DFT results

IrPd (P4/mmm) was studied in PBEsol, where its ρ$_{0λ}$ averaged over transport directions equals 4.829 10⁻¹⁶ Ω m², its (ρλ)_ab equals 4.925 10⁻¹⁶ Ω m², its ρ × λ parallel to the c axis equals 4.647 10⁻¹⁶ Ω m², its ν (Hill average) equals 0.304, its speed of sound (longitudinal, polycrystalline) equals 5.190 km/s and its transverse sound velocity v$_{t}$ of the polycrystalline aggregate equals 2.754 km/s.
Sc$_{2}$N (I4$_{1}$/amd) was studied in PBEsol, where its ρ$_{0λ}$ averaged over transport directions equals 14.52 10⁻¹⁶ Ω m², its (ρλ)_ab equals 15.39 10⁻¹⁶ Ω m², its ρ × λ parallel to the c axis equals 13.05 10⁻¹⁶ Ω m², its E − E(P63mc) equals 22.95 meV/atom, its ν (Hill average) equals 0.227 and its speed of sound (longitudinal, polycrystalline) equals 7.794 km/s.
Sc2ZrZn (P4mm) was studied in PBEsol, where its ρ$_{0λ}$ averaged over transport directions equals 14.27 10⁻¹⁶ Ω m², its (ρλ)_ab equals 13.13 10⁻¹⁶ Ω m², its ρ × λ parallel to the c axis equals 17.27 10⁻¹⁶ Ω m², its ν (Hill average) equals 0.311, its speed of sound (longitudinal, polycrystalline) equals 4.832 km/s and its transverse sound velocity v$_{t}$ of the polycrystalline aggregate equals 2.532 km/s.
Ti$_{2}$WPd (P4/mmm) was studied in PBEsol, where its ρ$_{0λ}$ averaged over transport directions equals 10.84 10⁻¹⁶ Ω m², its (ρλ)_ab equals 9.021 10⁻¹⁶ Ω m², its ρ × λ parallel to the c axis equals 18.13 10⁻¹⁶ Ω m², its ν (Hill average) equals 0.336, its speed of sound (longitudinal, polycrystalline) equals 5.191 km/s and its transverse sound velocity v$_{t}$ of the polycrystalline aggregate equals 2.581 km/s.
Within PBEsol, Hf$_{2}$ZrCu (P4/mmm) is found to have a ρ$_{0λ}$ averaged over transport directions of 15.43 10⁻¹⁶ Ω m², a (ρλ)_ab of 12.90 10⁻¹⁶ Ω m², a ρ × λ parallel to the c axis of 25.34 10⁻¹⁶ Ω m², a ν (Hill average) of 0.312, a speed of sound (longitudinal, polycrystalline) of 4.111 km/s and a transverse sound velocity v$_{t}$ of the polycrystalline aggregate of 2.147 km/s.
HfZrMoPt (P4mm) was studied in PBEsol, where its ρ$_{0λ}$ averaged over transport directions equals 12.37 10⁻¹⁶ Ω m², its (ρλ)_ab equals 10.91 10⁻¹⁶ Ω m², its ρ × λ parallel to the c axis equals 16.87 10⁻¹⁶ Ω m², its ν (Hill average) equals 0.342, its speed of sound (longitudinal, polycrystalline) equals 4.531 km/s and its transverse sound velocity v$_{t}$ of the polycrystalline aggregate equals 2.219 km/s.
Within PBEsol, LaGaAl (P$\bar{6}$m2) is found to have a ρ$_{0λ}$ averaged over transport directions of 17.79 10⁻¹⁶ Ω m², a (ρλ)_ab of 15.76 10⁻¹⁶ Ω m², a ρ × λ parallel to the c axis of 23.98 10⁻¹⁶ Ω m², a ν (Hill average) of 0.201, a speed of sound (longitudinal, polycrystalline) of 5.002 km/s and a transverse sound velocity v$_{t}$ of the polycrystalline aggregate of 3.062 km/s.
Within PBEsol, VTa2Mo (P4/mmm) is found to have a ρ$_{0λ}$ averaged over transport directions of 5.002 10⁻¹⁶ Ω m², a (ρλ)_ab of 4.958 10⁻¹⁶ Ω m², a ρ × λ parallel to the c axis of 5.093 10⁻¹⁶ Ω m², a ν (Hill average) of 0.394, a speed of sound (longitudinal, polycrystalline) of 4.640 km/s and a transverse sound velocity v$_{t}$ of the polycrystalline aggregate of 1.940 km/s.
Zr2AuGa (P4/mmm) was studied in PBEsol, where its ρ$_{0λ}$ averaged over transport directions equals 9.711 10⁻¹⁶ Ω m², its (ρλ)_ab equals 7.634 10⁻¹⁶ Ω m², its ρ × λ parallel to the c axis equals 21.31 10⁻¹⁶ Ω m², its ν (Hill average) equals 0.332, its speed of sound (longitudinal, polycrystalline) equals 4.408 km/s and its transverse sound velocity v$_{t}$ of the polycrystalline aggregate equals 2.209 km/s.
Hf$_{2}$TiAl (P4/mmm) was studied in PBEsol, where its ρ$_{0λ}$ averaged over transport directions equals 13.38 10⁻¹⁶ Ω m², its (ρλ)_ab equals 13.08 10⁻¹⁶ Ω m², its ρ × λ parallel to the c axis equals 14.03 10⁻¹⁶ Ω m², its ν (Hill average) equals 0.253, its speed of sound (longitudinal, polycrystalline) equals 4.633 km/s and its transverse sound velocity v$_{t}$ of the polycrystalline aggregate equals 2.664 km/s.
Within PBEsol, ZrTiZnIn (P4mm) is found to have a ρ$_{0λ}$ averaged over transport directions of 14.38 10⁻¹⁶ Ω m², a (ρλ)_ab of 10.85 10⁻¹⁶ Ω m², a ρ × λ parallel to the c axis of 40.95 10⁻¹⁶ Ω m², a ν (Hill average) of 0.299, a speed of sound (longitudinal, polycrystalline) of 4.919 km/s and a transverse sound velocity v$_{t}$ of the polycrystalline aggregate of 2.632 km/s.
Within PBEsol, Nb2MoAu (P4/mmm) is found to have a ρ$_{0λ}$ averaged over transport directions of 8.542 10⁻¹⁶ Ω m², a (ρλ)_ab of 8.933 10⁻¹⁶ Ω m², a ν (Hill average) of 0.372, a speed of sound (longitudinal, polycrystalline) of 4.946 km/s, a transverse sound velocity v$_{t}$ of the polycrystalline aggregate of 2.230 km/s and a Debye temperature from elastic constants of 292.1 K.